First-principles data

CoF6Sb in R-3 by r2SCAN meta-GGA => formation enthalpy -2.24 eV per atom
CuRh in Amm2 by r2SCAN meta-GGA => formation enthalpy 0.09 eV per atom